{"formula": "AlB4N5", "sg": "Cm", "case": "12 GPa", "xc": "HSE06@PBE", "calculated band-gap energy [eV]": 3.3}
{"formula": "PbSiGe2", "sg": "P3m1", "case": "uniaxial strain ∥ [0001]: -2.25%", "xc": "GGA-PBE", "calculated band-gap energy [eV]": 0.0}
{"formula": "In2GaAlN4", "sg": "I-4", "case": "[100]–[001] shear strain: +4.5%", "xc": "HSE06@PBE", "calculated band-gap energy [eV]": 1.9}
{"formula": "1T-hafnium(IV) selenide", "case": "uniaxial strain ∥ [11-20]: -0.5%", "xc": "PBEsol0", "calculated band-gap energy [eV]": 1.6, "measured": "unstrained HfSe2 (CdI2 type, P-3m1): band gap = 1.13 eV (indirect, optical absorption)"}